When a thin (110)-oriented layer of Ge2N2O (about 9 Å thick, with antimony in place of the outermost nitrogen) is calculated with r2SCAN, the calculated band-gap energy is 0.5 eV.